Simulation summary

Task: estimate the r2SCAN with HSE06 band edges result for N_i in diamond cubic Si in Fd-3m (remark: a lower state may be missing).
Answer: charge-state transition level (0/+) referenced to the VBM 0.50 eV, donor ionization energy (0/+) 0.64 eV, acceptor ionization energy (-/0) 0.89 eV and charge-state transition level (-/0) under the CBM 0.25 eV
In experiments on Si (Fd-3m), the defect level below the conduction band is 0.142 eV (for N, donor, ion implanted at 625 C, possibly interstitial N) and the defect level below the conduction band is 0.142 eV (for N, donor, implanted at 625 C, possibly interstitial N).